First-principles data

pyrochlore ytterbium titanate by r2SCAN (remark: the magnetic order is undecided) => net moment 0.2 μB per atom
monoclinic Li8V9O12(AsO4)7 (space group Pm, No. 6) by r2SCAN+U => volume 12 Å³ per atom
NaMn3Nb4O12 (space group Im-3) by PBE+U => density 5.26 g/cm³, states at Fermi level 0.30 per eV per atom
hexagonal NaPd (space group P6_3/mmc, No. 194) by r2SCAN => net moment 0.0 μB per atom
triclinic Sr2(SeO3)(SeO4) (space group P-1, No. 2) by r2SCAN => electronic permittivity by r2SCAN 2.91
CsMoF4 (space group P4/mmm) by r2SCAN+U => largest atomic moment 1.70 μB, magnetisation 0.00 T, lead of parallel spins over the best other order -55.4 meV per magnetic atom
monoclinic Ti2NiP2 (space group P2_1/m, No. 11) by PBEsol => net moment 0.0 μB per atom
tetragonal YCoC (space group P4_2/mmc, No. 131) by PBEsol => density 6.05 g/cm³, states at Fermi level 0.76 per eV per atom
monoclinic Na11Zr8Ti2S24 (space group C2/m, No. 12) by PBEsol => volume 21 Å³ per atom
monoclinic PbGe2O6 (space group C2/m, No. 12) by r2SCAN => shear modulus 82 GPa, Young's modulus 212 GPa
orthorhombic LiLaO2 (space group Cmcm, No. 63) by r2SCAN => energy of formation -2.9 eV per atom
Ca2Fe3O7 (space group C2/m) by r2SCAN+U => density 4.65 g/cm³, energy above competing phases 59 meV/atom, states at Fermi level 0.07 per eV per atom
Lu3SeSF5 (space group R3m) by r2SCAN+rVV10 => density 8.57 g/cm³, energy above competing phases 57 meV/atom
Ni9O8F2 (space group R-3m) by r2SCAN+U => volume 10 Å³ per atom
hexagonal Rb2ThF6 (space group P-62m, No. 189) by r2SCAN => net moment 0.0 μB per atom
spinel mercury indium sulfide by r2SCAN+rVV10 => net moment 0.0 μB per atom